Task: estimate the DFT-r2SCAN result for a vacancy on the oxygen sublattice complexed with a vacancy on the hafnium sublattice (V(O)–V(Hf)) in monoclinic HfO2 (O site in a shell of 3 Hf, mean radius 2.08 Å, charge states -2 and -3 with net moments of 0 μB and 1 μB respectively, the -2 state being metastable) (remark: the host also self-traps holes; such values missed their lab check).
Answer: emission width at 0 K (hole capture at charge -3) 0.50 eV

Task: estimate the DD-PBE0 on HSE06 geometries result for a hydrogen interstitial defect complexed with a substitutional nitrogen impurity at the oxygen site (H(i)–N(O)) in α-quartz GeO2 (charge +1, spin 1/2, about C1 symmetry, nucleus: Ge with 3 O at 1.71 to 1.73 Å and 1 N at 1.91 Å, 1.91 Å from the atom with the most spin, mean of 2 alike).
Answer: quadrupole coupling eQVzz/h of ⁷³Ge -45.7 MHz and net spin on the atom (in its Voronoi cell) -0.007 electrons

Task: estimate the r2SCAN+rVV10//rev-vdW-DF2 result for HCN adsorbed on Al/Ru-terminated RuAl(110) (remark: the same calculation in rev-vdW-DF2 missed its lab check; the slab's lower magnetic state isn't used).
Answer: adsorption energy (negative if bound) -2.58 eV and formation energy (against CH4(g), NH3(g) and H2(g)) 1.00 eV

Task: estimate the DFT-r2SCAN result for diffusion of the Ir vacancy in bulk IrAl (remark: this method missed its lab check).
Answer: migration barrier 4.77 eV